NbB2 (space group P6/mmm, no. 191), Sb hopping between interstitial positions / DFT (r2SCAN) / magnetic moment of Sb (at the transition state) 0 μB / relaxation volume (at the transition state) 35.6 Å³ / shortest Sb-B distance (at the transition state) 2.29 Å / shortest Sb-Nb distance (at the transition state) 2.60 Å